Calculated properties

Q: What does r²SCAN give for PdZr₆N₄ [Cmcm]?
A: The resistivity times mean free path along worst axis is 31.7 ×10⁻¹⁶ Ω m².

Q: What does r²SCAN give for Ca₆Pt₂Au [Immm]?
A: The resistivity times mean free path along worst axis is 30.0 ×10⁻¹⁶ Ω m².